β-Si3N4(10-10) carrying NH2 at 4.5 per nm² and NH at 4.5 per nm², with 0.8 NH2 per nm² converted to Br, surface unit cell of 1.32 nm² | r2SCAN+rVV10 (remark: from a provisional projection) | average ICOHP of the Br-Si bonds for added Br coordinated to 1 Si -5.64 eV | mean bromine–silicon bond order (ICOBI) for added bromine bound to 1 Si 0.75